Computed values

Sr2EuMoO6 in C2/m; r2SCAN; calculated whole band gap of the insulating spin 3.07 eV
V$_{2}$Ti$_{4}$O$_{9}$ in Cc; r2SCAN+U; mean Bader charge (Ti) 2.18 e; mean Bader charge (V) 1.62 e; mean Bader charge (O) -1.33 e